| formula | symmetry | case | functional | remark | result |
|---|---|---|---|---|---|
| HfMn<sub>2</sub>Pt<sub>9</sub> | P4/mmm, #123 | neutral vacant Pt site (VPt), Pt-rich growth conditions, 1c site at fractional coordinates (0.5, 0.5, 0) | r2SCAN | - | defect formation energy without geometry optimisation 1.96 eV; change in net magnetic moment -0.3 Bohr magnetons |
| K<sub>3</sub>(CO<sub>3</sub>)F | R-3c, #167 | Ho at the K position (HoK) | r²SCAN with HSE06 band edges | - | unpaired electron count excluding 4f shells at charge +2 0.00; unpaired electron count excluding 4f shells at charge +1 1; unpaired electron count excluding 4f shells at charge 0 0.00 |
| Co<sub>2</sub>Al<sub>9</sub> | P2<sub>1</sub>/c, #14 | neutral vacant Co site (VCo), Co-rich | r2SCAN | - | defect formation energy without geometry optimisation 2.61 eV; change in net magnetic moment 0.0 Bohr magnetons |
| monoclinic ZrO<sub>2</sub> | P2<sub>1</sub>/c, #14 | Ga–Hf complex (GaZr–HfZr) | HSE06 | the host may rearrange around Ga_Zr–Hf_Zr(+2); the host may rearrange around Ga_Zr(+2) | pairing energy (> 0 is attractive) for Fermi level at the host's own trapped hole's level -0.01 eV |
| TlNbOBr<sub>4</sub> | C2, #5 | - | HSE06 | - | calculated monolayer energy gap 1.96 eV |
| Rb2Bi2(SeO3)3F2 | Cm | Cl on O's site, site 4b at 0.31 0.22 0.04, in the growth that favours it most | r²SCAN with HSE06 band edges | further charges may be stable | defect formation energy at the valence band maximum (q = +1) -0.42 eV; defect formation energy at the valence band maximum (q = 0) 1.62 eV; defect formation energy at the valence band maximum (q = -1) 4.24 eV |
| (101) Mg surface | I4/mmm, #139 | outermost layer Mg, subsurface Mg | r2SCAN | - | shift of the outer Mg atoms toward the vacuum, relative to the slab midplane 0.05 Å |
| 2H-WS<sub>2</sub> | - | Sn at the S position (SnS) | r²SCAN+rVV10 with HSE06 band edges | - | (+/0) thermodynamic transition level above the valence band edge 0.06 eV; donor ionization energy (+/0) 1.52 eV; acceptor ionization energy (0/−) 0.65 eV; (0/−) thermodynamic transition level below the conduction band edge 0.93 eV; (−/2−) thermodynamic transition level above the valence band edge 1.13 eV; (−/2−) thermodynamic transition level below the conduction band edge 0.45 eV |
| CdC<sub>2</sub>H<sub>3</sub>PO<sub>3</sub>·H<sub>2</sub>O | Pmn2<sub>1</sub>, #31 | - | HSE06 | - | calculated monolayer energy gap 5.80 eV |
| Y4HfN5 | I4 | (101) surface, ending in half a plane of N over Y, N, Y and N | r2SCAN | - | work function Φ 2.70 eV |
| (100) Mn<sub>3</sub>Au<sub>11</sub> surface | C2/m, #12 | outermost layer 2 Au, subsurface 2 Au and MnAu | r2SCAN | - | work function Φ 4.75 eV |
| Cd<sub>x</sub>Mn<sub>1−x</sub>Se (x = 0.5) | F-43m, #216 | random alloy | r²SCAN+rVV10 | - | average magnitude of the local Mn spin moment (atomic spheres) 4.26 Bohr magnetons |